InSn (P63/mmc), +1% biaxial strain in the (11-20) plane, other dimensions held by PBE+D3 (remark: doubtful) => electronic DOS in a window of about ±0.2 eV centered on the Fermi energy 0.557 states/eV per atom, mean Fermi speed 10.71 10⁵ m/s
SiSn (Imm2), +1.2% biaxial strain in the (001) plane by GGA-PBEsol => unit-cell parameter a 4.245 Å, length of lattice vector b 4.298 Å, c-axis lattice parameter 17.80 Å, D_calc 4.502 g/cm^3, mean nearest-neighbor separation 2.549 Å, d_min(Sn–first shell) 2.597 Å
NaC8 (Fddd) by GGA-PBE => volume per atom 11 Å³/atom
Al3AsSb2 (Imm2), -1% biaxial strain in the (001) plane by PBE0@PBE => theoretical bandgap energy 2.3 eV